Computed values

We ran HISS on a-In-Si-O (In:Si = 14:1) containing an H_i defect (structure 6, 152 atoms per cell) (remark: a learned potential made the glass; the activation energy is too high, to judge by measurements on In-Ga-Zn oxides) and found that its long-range Em from the lowest-energy site in the +1 charge state is 1.64 eV. When one O atom on free-standing graphene with a six-atom hole (one ring) whose 6 rim atoms are replaced by O is calculated with HSE06-D3(BJ) on r2SCAN+rVV10 geometries (remark: barely checked against measurements), the energy required to remove the atom from its most stable site to the free-atom state is 3.28 eV, the energy relative to ½ O2, at its deepest site is -0.60 eV and the deepest-site energy with respect to the adsorbed atom on the undefected layer is -1.68 eV. When a periodically ordered alloy containing 1 B_Al per 8 Al lattice sites in AlN in #186 (wurtzite, charge-neutral Al7BN8 supercell, space group P3m1, (10-10)[-12-10] shear, other stress components relaxed) is calculated with r²SCAN (remark: the structure may change to another form before the highest stress), the interatomic distance of the most elongated B-N neighbor pair at 16.5% applied shear strain is 2.582 Å, the interatomic distance of the most elongated B-N neighbor pair at 20% applied shear strain is 2.650 Å and the interatomic distance of the most elongated B-N neighbor pair at 23.5% applied shear strain is 2.704 Å. When Cl_{i} in ferroelectric orthorhombic ZrO2 (growth conditions chosen to minimise the dopant's formation energy, Cl chemical potential -1.2 eV referenced to the element) is calculated with r2SCAN with HSE06 band edges (remark: a lower state may be missing; not checked against measurements), the defect formation energy ΔHD,q (q = -3, EF = EV) is 17.56 eV and the defect formation energy ΔHD,q (q = -4, EF = EV) is 22.82 eV. We ran r²SCAN on Ta_{Cd} in zinc-blende CdTe (μ_tot(q = +2) = 1 μB, μ_tot(q = +1) = 2 μB) and found that its generalised configuration coordinate offset ΔQ between the +2 and +1 charge states is 2.79 amu^½ Å and its maximum atomic displacement between charge states +2 and +1 is 0.07 Å. When Ce_{Ga} in CuAu-ordered GaAlAs2 in #115 (ordered alloy) is calculated with r²SCAN, the Bader charge on Ce for defect charge state q = +1 is 1.65 e and the Bader charge on Ce for defect charge state q = 0 is 1.62 e. When interstitial O near the a-HfO2/a-InGaZnO4 interface (in a-InGaZnO4, 0.7 Å from interface 1, nearest neighbours 1 In + 1 O (q = +1) and 1 Ga + 1 In + 1 Zn (q = -2)) is calculated with HISS (remark: one site in one model; a metastable level in HSE06; the glass itself may hold the carrier; the defect moves or rebonds away from this site; its depth differs with its charge; the same calculation in HSE06 missed its lab check), the E(0/-1) − EV, with EV of amorphous InGaZnO4 is 3.35 eV. We ran DD-PBE0 on HSE06 geometries on N_{i}-Ta_{Hf} in monoclinic HfO2 (charge +1, spin 1/2, about C1 symmetry, nucleus: O with 1 Ta at 2.00 Å and 2 Hf at 2.09 to 2.14 Å, 2.93 Å from the atom with the most spin) (remark: this charge is never the stable one; the sign means little, as η is near 1) and found that its nuclear quadrupole coupling constant of ¹⁷O is -2.19 MHz. We ran HSE on Mg_{B}-Mg_{B} in cubic BN (ground-state structure at each charge state q) (remark: not checked against measurements) and found that its relaxation volume in charge state -1 with the Fermi level at the valence band maximum is 20.1 Å³, its Ω_rel for q = -1 with EF at the conduction-band minimum is 19.6 Å³, its lowest (most negative or least positive) strain derivative of the formation energy among defect orientations, (001) biaxial tension, charge state -1, Fermi level at the valence band maximum is -836 meV/%, its maximum dE_f/dε over defect orientations for biaxial tensile strain in the (001) plane, q = -1, EF at the VBM is -702 meV/%, its rate of change of the formation energy with uniaxial-stress tensile strain along [110], q = -1, Fermi energy at the valence band edge, lowest value over orientations is -461 meV/% and its max. dE_f/dε over orientations (uniaxial stress ∥ [110], tensile ε > 0, q = -1, EF = E_VBM) is -247 meV/%. We ran r2SCAN+rVV10 on the reaction O-SiI3* + H2O → O-SiI2(OH)* + HI (co-reactant's ligand exchange; following O-H* + SiI4 → O-SiI3* + HI; the grafted Si is bonded to one O of the surface) on OH-terminated α-cristobalite SiO2(101) with 4.9 OH nm⁻² as single silanols (computational cell spanning 1.63 nm^2) (remark: charges from the smooth valence density) and found that its atoms-in-molecules (Bader) charge on the reacting silicon in the activated complex is 2.49 e and its atoms-in-molecules (Bader) charge on the reacting iodine in the activated complex is -0.59 e. When interstitial C paired with a substitutional vanadium impurity at the Si site in 4H-SiC (ground-state structure at each charge state q) is calculated with DD-r2SCAN (remark: the spin is unsure; not checked against measurements), the trap level Et − Ev (0/+) is 1.41 eV, the pressure dependence of the (+1/0) level above EV, d(ET − EV)/dP is 8 meV/GPa and the rate of change with pressure of EC − ET for the (+1/0) level is -5 meV/GPa. We ran a mean-field microkinetic model on RPBE//rev-vdW-DF2 (worse than guessing on published processes) on Mo-on-Mo(110) ALD (thermal, first reactant Mo((CH3)3CN)2Cl2, second reactant SiH4) (doses: 10 Pa for 2 s then 100 Pa for 10 s, with 5 s purges) (remark: this model missed its lab check; the model has no sink for the precursor's carbon, so any that stays limits growth; no growth of Mo, with solid Si favoured; that may be false, as this functional puts deposition too far uphill) and found that its net areal density of Mo atoms added per cycle at 100 °C is 0.00 atoms/nm², its net areal density of Mo atoms added per cycle at 200 °C is 0.00 atoms/nm², its net areal density of Mo atoms added per cycle at 300 °C is 0.00 atoms/nm² and its net areal density of Mo atoms added per cycle at 400 °C is 0.00 atoms/nm². We ran r²SCAN on interstitial Be (Be_{i}) diffusion in Ti5Si3 in #193 (remark: not checked against measurements) and found that its migration barrier Em (∥ [001]) is 1.41 eV, its migration barrier in all three dimensions is 2.55 eV and its solution energy at the highest saddle point, relative to bulk Be is 2.25 eV. When the reaction Ru(C2H5)(Cp)* → Ru(C2H5)* + (Cp)* on Ru(10-11) is calculated with harmonic transition-state theory on rev-vdW-DF2 (remark: this method missed its lab check on barriers; the barrier may be too low, as DFT didn't follow the whole path), the base-10 logarithm of the per-site reverse rate constant in s⁻¹ at 300 °C and unit coverages is 5.0. When the band of the Si-H stretch of SiH bonded to three Si (2 modes per cell) at the reacting site after the step Br* + H* → HBr(g) (at two bonded surface atoms (Ge-Br and Ge-H)) on otherwise hydrogen-terminated Si(110) surface (slab model with a cell area of 1.3 nm²) is calculated with GGA-PBEsol (remark: the product may have lower forms), the mean bond length ⟨r⟩ of the stretching bonds is 1.510 Å. We ran DFT-LDA on rock salt Zn0.67Mg0.33O with Sr on 4.17% of the cation sites (stress-free, one quasi-random Zn30Mg16Sr2O48 cell) (remark: not checked against measurements) and found that its lattice constant a is 4.238 Å. When Sn_{C} in Ti3SiC2 in #194 is calculated with r²SCAN (remark: not checked against measurements), the Sn impurity formation energy, referenced to bulk Sn and diamond is 7.40 eV. We ran HSE on Al on Y's site next to interstitial O in cubic Y2O3 in Ia-3 (charge +1, spin 1/2, on the Y site with 6 O at a mean 2.28 Å, about C1 symmetry, nucleus: O with 1 O at 1.44 Å, 1 Al at 1.92 Å and 2 Y at 2.51 to 2.67 Å, part of the defect, 2.52 Å from the atom with the most spin) (remark: this charge is never the stable one) and found that its integrated p spin density inside the atomic PAW sphere is 0.109 electrons. When the reaction AsH3(g) → AsH2* + H* (dissociative adsorption; AsH2 goes to the B atom and H to the Ge atom) at the two atoms of one dimer (bare Ge and bare B) on bare Ge(001)-2×1 surface (2.56 nm² simulation cell) is calculated with RPBE//r2SCAN+rVV10 (remark: r2SCAN+rVV10 missed its lab check on barriers), the transition-state energy relative to the adsorbed state is 0.60 eV, the relative energy of the transition state (zero = separated reactants) is 0.31 eV and the Ea,rev is 1.21 eV. We ran optB88-vdW on rev-vdW-DF2 geometries on an ordered monolayer of the carboxylic acid C11H5F17O2 (R-COOH → RCOO* + ½ H2, R = 1H,1H,2H,2H-perfluorodecyl) on bare Co(0001) surface (remark: this kind of calculation missed its lab check) and found that its packing density with the lowest energy per molecule among 2.72, 3.17 and 3.81 is 3.81 molecules/nm². We ran r2SCAN+rVV10 on rev-vdW-DF2 geometries on an ordered monolayer of the phosphonic acid C8H19O3P (R-PO(OH)2 → RPO3H* + ½ H2, R = octyl) on bare Rh(111) surface (4.02 molecules/nm², 1 per cell) (remark: this kind of calculation missed its lab check; such changes were mostly too negative) and found that its work-function modification Δϕ due to the coating is -1.54 eV. We ran HSE on Mg_{i} in C in #227 (q = -2) (remark: from a small supercell, whose images affect the defect strongly) and found that its 4th shortest Mg–C interatomic distance is 1.90 Å, its Mg–C stretching force constant for the 4th nearest C atom is 16.7 eV/Å², its 5th shortest Mg–C interatomic distance is 2.02 Å, its Mg–C stretching force constant for the 5th nearest C atom is 9.5 eV/Å², its 6th shortest Mg–C interatomic distance is 2.03 Å and its Mg–C stretching force constant for the 6th nearest C atom is 8.6 eV/Å². We ran r²SCAN on Sb diffusion by exchange with a vacancy in TaC in #225 (Ta-site substitutional–vacancy pair, vacancy also on the Ta site) (remark: not checked against measurements) and found that its impurity–vacancy binding energy (positive if attractive) is 0.12 eV. We ran r2SCAN on HSE06 geometries on V_{Ge}-Sb_{Ge} in diamond-cubic Ge in #227 (at the measured lattice, charge -1, spin 1, about C3v symmetry, nucleus: Sb with 3 Ge at 2.66 Å, part of the defect, 3.36 Å from the atom with the most spin) (remark: the ground state is unsure; probably depends on the cell's size; the isotropic part lacks core polarization; in a test radical the isotropic part was over 25% off the all-electron value) and found that its isotropic ¹²¹Sb hyperfine coupling constant is 15.1 MHz and its anisotropic HFCC A_dip(¹²¹Sb) (with A∥ = A_iso + 2A_dip) is 0.17 MHz. When the nearest metal to an H on metal at an O vacancy holding one H (charge -1; with two electrons trapped on metals) in amorphous In-Ga-Zn oxide (In:Ga:Zn = 1:3:2) is calculated with HSE06 ΔSCF on r2SCAN geometries (remark: not checked against measurements; a learned potential made the glass; without the cell's charged background, about 0.2 eV higher per unit of positive charge; some sites may ionize in a larger cell; some sites include a lasting rearrangement of the glass; most sites are probably less stable than at charge +1), the Ga 2p BE shift vs. the defect-free film's Ga mean (average of 15 Ga sites) is -0.17 eV, the lowest Ga 2p chemical shift from the mean gallium binding energy in the defect-free film (15 sites where the atom is gallium) is -0.52 eV, the Ga 2p BE shift vs. the defect-free film's Ga mean (highest of 15 sites occupied by Ga) is 0.19 eV, the site-averaged gallium 2p core-electron binding energy shift (ΔCEBE) for the 11 sites bonded to 3 oxygen and 1 hydrogen atoms, relative to the gallium mean in the defect-free film is -0.21 eV and the site-averaged gallium 2p core-electron binding energy shift (ΔCEBE) for the 4 sites bonded to 4 oxygen and 1 hydrogen atoms, relative to the gallium mean in the defect-free film is -0.05 eV. When a short-circuited Ru(0001)/ZrO2(111)/Ru(0001) capacitor with a polar Pca2_1 film (6 cation planes thick, hcp Ru strained to fit the film, abrupt single-domain model, polarization counted from cubic fluorite, with 1/2 H added for each outermost cation at its top interface, polarized toward the top interface) is calculated with r2SCAN+rVV10 (remark: not checked against measurements), the zero-field surface-normal polarization of the local structure at mid-thickness (cubic fluorite taken as P = 0) is 34.6 μC/cm², the electric flux density D at mid-thickness of the film is 34.9 μC/cm², the strain normal to the interface at the film's mid-thickness, taking bulk with the same in-plane lattice as zero is -0.1 % and the average out-of-plane polar off-centering of cations relative to anions in the bulk is 0.17 Å. When cadmium-doped wurtzite ZnS (16.7% of cation sites) (zero stress, single Zn40Cd8S48 SQS, homogeneous polarization switching via the nonpolar h-BN-like phase) is calculated with r²SCAN (remark: the same calculation in r2SCAN+rVV10 missed its lab check; real films switch at far lower fields), the ideal coercive field from the steepest point of the switching energy profile, forward is 29.4 MV/cm and the intrinsic coercive field from the maximum slope of the switching path, backward is 29.2 MV/cm. We ran r2SCAN on HSE06 geometries on Y_{Al}-Y_{Al} in α-Al2O3 in #167 (charge -1, spin 1/2, about C1 symmetry, nucleus: Al with 6 O at 1.79 to 2.05 Å, 4.91 Å from the atom with the most spin) and found that its ²⁷Al nuclear quadrupole coupling constant (NQCC) is -11.7 MHz and its N↑ − N↓ in the atom's Voronoi cell is 0.009 electrons. When a C atom (in C2H5Zn; bonded to 2 H, C and Zn) of reacted ZnEt2 (split into C2H5Zn (on N) and C2H5 (on Si)) on clean (10-10) surface of β-Si3N4 (θ = 0.76 nm⁻²) is calculated with r2SCAN ΔSCF on r2SCAN+rVV10 geometries (remark: not checked against measurements; other products may be lower), the carbon 1s core-level binding energy shift relative to C with 2 H, C and Zn neighbours in gaseous diethylzinc is -0.46 eV, the initial-state contribution to the C 1s core-level shift relative to C bonded to 2 H, C and Zn in gas-phase ZnEt2 is 0.57 eV and the final-state (screening) part of the C 1s shift (relative to C bonded to 2 H, C and Zn in gaseous ZnEt2) is -1.03 eV. When an O atom (neighbours Ga at 1.85 Å (which has 4 O), Ga at 1.88 Å (4 O), Ga at 1.93 Å (4 O); 2.43 Å from the defect) at an O vacancy (charge +2; the missing O was bonded to 3 Ga; nearest metals Ga at 2.0 Å, Ga at 2.1 Å, Ga at 2.7 Å, Ga at 2.7 Å and Zn at 3.2 Å) in a-GaZnO (Ga:Zn = 5:1) is calculated with r2SCAN ΔSCF (remark: not checked against measurements; a learned potential made the glass; without the cell's charged background, about 0.2 eV higher per unit of positive charge), the O 1s core-level binding energy shift relative to the O average in the defect-free film is 0.88 eV. When the O atom (of those within 4 Å) whose 1s level changes most at an O vacancy (charge +2) in a-InGaO (In:Ga = 2:1) is calculated with r2SCAN with half a core hole (remark: such values missed their lab check; a learned potential made the glass; some sites aren't minima in HSE06; some sites include a lasting rearrangement of the glass), the 1σ spread of the O K-edge absorption centroid over 35 sites is 0.35 eV, the O K-edge XAS centroid (528–548 eV, 1 eV broadening, calibrated to the measured ZnO peak), averaged over the 11 sites bonded to 2 In and 1 Ga is 538.67 eV, the O K-edge XAS centroid (528–548 eV, 1 eV broadening, calibrated to the measured ZnO peak), averaged over the 7 sites bonded to 2 In and 2 Ga is 538.93 eV, the O K-edge NEXAFS centroid position (528 to 548 eV, broadened by 1 eV, energy axis calibrated on the experimental ZnO peak, mean of the 5 absorbing sites with a first coordination shell of 3 In) is 538.35 eV, the O K-edge XAS centroid (528–548 eV, 1 eV broadening, calibrated to the measured ZnO peak), averaged over the 6 sites bonded to 3 In and 1 Ga is 538.47 eV and the O K-edge XAS centroid (528–548 eV, 1 eV broadening, calibrated to the measured ZnO peak), averaged over the 4 sites bonded to 1 In and 2 Ga is 539.16 eV. We ran HSE06 on r2SCAN geometries on a Ga atom (neighbours O at 1.84, 1.84 and 1.85 Å; H at 1.62 Å; nearest metal Ga at 3.11 Å; 1.62 Å from the defect) at an O vacancy holding one H (charge +1; as H on metal; the missing O was bonded to 1 In and 2 Ga; nearest metals Ga at 1.8 Å, In at 2.2 Å, Ga at 2.5 Å, Ga at 3.4 Å and Ga at 3.8 Å) in amorphous In-Ga-Zn oxide (In:Ga:Zn = 2:3:1) (remark: such values missed their lab check; a learned potential made the glass) and found that its ⁷¹Ga C_Q is 8.6 MHz and its electric field gradient asymmetry parameter is 0.50.